DFT results

formula, system, method, remark, "reaction energy relative to the bare film per O replaced by 2 Cl, consuming HCl and releasing H2O (negative if favorable) [eV]", "change in ionization potential relative to the bare film (from the bulk VBM, averaged over both surfaces) [eV]"
"t-HfO2 (001) slab in vacuum (P42/nmc, 6 cation layers)", "indexing cell: 3.6 × 3.6 × 5.2 Å, surface substitution: O → 2 Cl, count on each face: 1 per 25 Å² cell", one-shot HSE06 on r2SCAN+rVV10 orbitals and geometries, not checked against measurements; the bare film is only metastable; it may have no barrier to the lower form; only metastable, 0.055, 0.94